DFT results

| Compound | System | Theory | Remark | Result |
|---|---|---|---|---|
| amorphous SiO2 with 4.1 Si-CH3 per nm² | etch step (*O)2Si(CH3)2 + HF(g) → (*O)2SiF(CH3) + CH4(g) (HF replacing CH3), at the Si that starts bonded to O at 1.64, O at 1.65, C at 1.84 and C at 1.85 Å, whose 1.84 Å bond breaks, 1.45 nm² cell | r2SCAN+rVV10 | may include the release of crowding strain; one patch of a glass that a learned potential made; one site of one small amorphous model | vacuum-aligned highest occupied level of the product slab, free of gaseous products -7.56 eV; lowest unoccupied eigenvalue of the reacted slab, referenced to the vacuum level, with no gas-phase products present -1.12 eV; post-reaction outward dipole of the simulation cell minus that of the pre-reaction surface (any gas-phase product excluded) 0.01 e Å |
| single gas-phase pair of neutral Al and In atoms | lowest-energy electronic solution found, vs. two non-interacting atoms | scalar-relativistic CCSD(T) | not checked against measurements | pair potential V(r) at r = 0.5 Å 1201.6 eV; pair potential V(r) at r = 0.6 Å 693.3 eV; pair potential V(r) at r = 0.7 Å 429.6 eV; pair potential V(r) at r = 0.8 Å 274.8 eV; pair potential V(r) at r = 0.9 Å 170.8 eV; pair potential V(r) at r = 1 Å 107.0 eV |
| the transition state of the gas-phase reaction Hf(N(CH3)2)3Cp + cyclo[CH2SiH2CH2SiH2] → Hf(CH2SiH2CH2SiH2N(CH3)2)(N(CH3)2)2Cp | singlet path; second reactant: a molecular model of a carbosilane ring of two Si; surface modeled: a low-k organosilicate | ωB97X-D3(BJ) | another of the model's groups binds in the highest saddle, which may lie too low | bond-forming Si···N distance 1.90 Å; MBO of the forming Si–N bond 0.74 |
| the aqueous reaction HF + SiH(OH)(GeH3)2 → SiHF(OH)(GeH3) + GeH4 | undissociated molecules at 1 mol/L in pure water, no explicit solvent | ωB97M-V/SMD//B3LYP-D4 | checked against only a few measurements; the continuum hydrates HF too weakly | ΔG at 25 °C -129.8 kJ mol⁻¹; reaction energy (electronic, no ZPE or thermal corrections) -122.3 kJ mol⁻¹ |
| a-InGaZnO4 | O atom (neighbours Ga at 1.89 Å (which has 5 O), Zn at 1.99 Å (4 O), Zn at 2.06 Å (4 O), Ga at 2.10 Å (5 O); 2.58 Å from the defect) at an O vacancy holding two H (charge +1; as two H on metals; the missing O was bonded to 2 In, 1 Ga and 1 Zn; nearest metals Ga at 2.1 Å, In at 2.2 Å, Zn at 2.3 Å, In at 2.5 Å and Zn at 3.2 Å) | HSE06 on r2SCAN geometries | a learned potential made the glass; the structure isn't a minimum in HSE06; this form is never the stable one in HSE06 | ¹⁷O isotropic hyperfine coupling constant -24.2 MHz; smallest-magnitude principal value of the ¹⁷O hyperfine tensor -9.7 MHz; oxygen-17 principal hyperfine parameter A of intermediate magnitude -9.8 MHz; ¹⁷O hyperfine principal value (largest in magnitude) -53.1 MHz |
| a regular Al-O bond near the interface of amorphous Al2O3 on bixbyite In2O3(001) | 2.0 Å into the amorphous Al2O3 from interface 2, total charge 0, reaction: Al-O + H2 → Al-H + H-O | r2SCAN+rVV10 + transition-state theory with a kT/h prefactor | one path at one site in one model; may include a change elsewhere in the stack; an end point may not be fully relaxed; not checked against measurements | common logarithm of the zero-point-corrected back-reaction rate in s⁻¹ at 125 °C 7.1; common logarithm of the zero-point-corrected back-reaction rate in s⁻¹ at 400 °C 9.7 |
| bare (110)-oriented molybdenum surface | O atom (bonded to C, and to 2 Mo of the surface) of intact adsorbed MeCHO, adsorption density 0.89 nm⁻² | r2SCAN ΔSCF on r2SCAN+rVV10 geometries | not checked against measurements | core-level O 1s binding-energy shift (relative to O bonded to C in gaseous MeCHO, after adding the adsorbate-free surface's work function) -2.62 eV; initial-state part of the O 1s shift (relative to O bonded to C in gaseous MeCHO, after adding the adsorbate-free surface's work function) 1.54 eV; final-state (screening) part of the O 1s shift (relative to O bonded to C in gaseous MeCHO, after adding the adsorbate-free surface's work function) -4.16 eV |
| wurtzite GaN with Ca on 12.5% of the cation sites and compensating vacancies on 4.17% of the N sites | stress-free, one quasi-random Ga42Ca6N46 cell, lowest unconstrained path found for polarization reversal in 48 formula units | HSE06 on r2SCAN+rVV10 geometries | - | calculated VBM–CBM gap (at the transition state) 1.25 eV |